Simulation summary

With PET-OMat-S (machine-learned potential), we obtain for HfWMoC2 (R3m) an elastic stiffness c44 of 116.0 GPa, a νH of 0.273, a longitudinal wave velocity of the polycrystalline aggregate of 5.589 km s⁻¹, a polycrystalline transverse sound velocity of 3.125 km s⁻¹ and a Debye characteristic temperature from elastic data of 443.7 K.
Calculations on LaSc4InN6 (C2/m) with PBE yield a theoretical band gap Eg of 0.9 eV.
Calculations on boron subphosphide (R-3m) (-0.5% [0001] uniaxial strain) with r²SCAN yield a theoretical lowest direct bandgap of 2.723 eV.
With PBE+SOC, we obtain for WTi2 (I4/mmm) a density of states within about 0.2 eV of the Fermi energy of 1.657 states/eV per atom and an average Fermi velocity of 2.582 10⁵ m/s.